Relaxed structures from a DFT study of the reaction Sc(Me-amd)Cp2* → ScCp2* + Me-amd* on Al/Sc-terminated Al3Sc(111) precovered with 6.9 H per nm²

They can include metastable forms and reference structures, such as a clean host or a free molecule. Learned potentials proposed many of the starting structures, and made any amorphous part.

A slab (Al84H14Sc28), relaxed in rev-vdW-DF2 with the first 56 atoms held:
126
Lattice="15.3199 0 0 -7.66 13.2674 0 0 0 27.5" pbc="T T F"
Sc 0 0 6
Al 7.66 0 6
Al 2.736 0.948 6
Al 10.396 0.948 6
Sc 5.471 1.895 6
Al 13.131 1.895 6
Al 0.547 2.843 6
Al 8.207 2.843 6
Al 3.283 3.791 6
Sc 10.943 3.791 6
Al -1.641 4.738 6
Al 6.019 4.738 6
Sc 1.094 5.686 6
Al 8.754 5.686 6
Al -3.83 6.634 6
Al 3.83 6.634 6
Al -1.094 7.581 6
Sc 6.566 7.581 6
Al 1.641 8.529 6
Al 9.301 8.529 6
Sc -3.283 9.477 6
Al 4.377 9.477 6
Al -0.547 10.424 6
Al 7.113 10.424 6
Al -5.471 11.372 6
Sc 2.189 11.372 6
Al -2.736 12.32 6
Al 4.924 12.32 6
Al 6.019 0.316 8.364
Al 13.678 0.316 8.364
Al 1.094 1.264 8.364
Sc 8.754 1.264 8.364
Al 3.83 2.211 8.364
Al 11.49 2.211 8.364
Sc -1.094 3.159 8.364
Al 6.566 3.159 8.364
Al 1.641 4.107 8.364
Al 9.301 4.107 8.364
Sc 4.377 5.054 8.364
Al 12.037 5.054 8.364
Al -0.547 6.002 8.364
Al 7.113 6.002 8.364
Al 2.189 6.95 8.364
Sc 9.848 6.95 8.364
Al -2.736 7.897 8.364
Al 4.924 7.897 8.364
Sc 0 8.845 8.364
Al 7.66 8.845 8.364
Al -4.924 9.793 8.364
Al 2.736 9.793 8.364
Al -2.189 10.74 8.364
Sc 5.471 10.74 8.364
Al 0.547 11.688 8.364
Al 8.207 11.688 8.364
Sc -4.377 12.636 8.364
Al 3.283 12.636 8.364
Al 4.372 0.631 10.726
Sc 12.035 0.617 10.714
Al 7.125 1.579 10.731
Sc 2.19 2.523 10.729
Al 4.924 3.485 10.73
Al 12.56 3.47 10.733
Al 0.019 4.435 10.736
Sc 7.661 4.418 10.735
Sc -2.184 6.31 10.721
Al 8.211 7.264 10.732
Al -4.359 8.236 10.734
Sc 3.281 8.207 10.713
Al -1.659 9.168 10.737
Al 1.108 10.124 10.745
Sc 8.756 10.107 10.725
Sc -1.095 12.008 10.726
Al 6.579 12.008 10.74
Al -0.569 1.59 10.768
Al 9.836 2.531 10.768
Al 2.761 5.363 10.812
Al 10.407 5.387 10.76
Al 5.487 6.308 10.768
Al 0.536 7.26 10.777
Al 6.034 9.161 10.773
Al 3.833 11.037 10.777
Al -3.846 11.105 10.805
Al -6.024 12.966 10.765
Al 1.637 12.967 10.815
Sc 15.291 0.028 13.13
Sc 5.476 1.904 13.056
Al 0.476 2.847 13.122
Sc 10.935 3.825 13.121
Al -1.639 4.654 13.142
Sc 1.074 5.672 13.144
Al 8.827 5.731 13.118
Sc 6.641 7.565 13.129
Al 1.595 8.513 13.125
Al 9.369 8.484 13.137
Sc -3.284 9.52 13.121
Al -0.54 10.347 13.143
Sc 2.188 11.343 13.149
Al 4.954 12.232 13.137
Al 7.641 0.041 13.21
Al 2.779 0.928 13.227
Al 10.38 0.987 13.182
Al 13.065 1.9 13.165
Al 8.188 2.797 13.228
Al 3.325 3.773 13.205
Al 5.986 4.712 13.236
Al 3.89 6.626 13.175
Al -3.802 6.689 13.175
Al -1.133 7.599 13.188
Al 4.427 9.416 13.175
Al 7.116 10.443 13.2
Al -5.503 11.432 13.179
Al -2.741 12.388 13.198
H 13.527 0.329 14.141
H 1.09 1.435 14.144
H 1.652 3.962 14.14
H 9.191 4.216 14.136
H 12.149 5.141 14.141
H 7.269 5.892 14.137
H 2.24 7.061 14.138
H -5.048 9.838 14.133
H -2.099 10.859 14.135
H 0.4 11.642 14.146
H 3.43 12.67 14.136
H -0.703 5.961 14.153
H 7.858 8.875 14.153
H 2.732 9.625 14.154
